Computed values

Crystal  System  Theory  Remark  Result
the aqueous cleavage of the Si-N bond of SiH(OH)2-NHSiH3 (a cluster model of silicon nitride) by HF  3 further explicit waters, etchant at 1 mol/L, associative path  ωB97M-V/SMD//B3LYP-D4  this method missed its lab check; ωB97M-V's Si-N barriers are far below those from measured etch rates  free energy of activation ΔG_act (25 °C, max. rise from reactants or any prior minimum) 47.4 kJ mol⁻¹; decadic logarithm of the Eyring–Polanyi rate per bond in s⁻¹ at 25 °C with etchant at 1 mol dm⁻³ 4.5; decimal logarithm of the second-order Eyring rate coefficient per bond in dm³ mol⁻¹ s⁻¹ at 25 °C and infinite dilution 4.5
Si-Br scission by OH⁻ (aq., SiH(SiH3)2-Br cluster for post-halogen-etch Si)  direct mechanism with no adduct intermediate, 3 additional explicit waters, etchant concentration 1 mol/L  ωB97M-V/C-PCM//B3LYP-D4  this method missed its lab check; rough, as its top isn't a saddle  free energy of activation ΔG_act (25 °C, max. rise from reactants or any prior minimum) 37.5 kJ mol⁻¹; decadic logarithm of the Eyring–Polanyi rate per bond in s⁻¹ at 25 °C with etchant at 1 mol dm⁻³ 6.2